Simulation summary

Task: estimate the DFT (PBEsol) result for SiGe5N8 (Pm).
Answer: lattice constant a 8.008 Å, lattice constant b 3.067 Å, lattice constant c 8.023 Å, density 4.891 g/cm³, mean distance to the nearest neighbour 1.815 Å and β of the conventional cell 119.9 °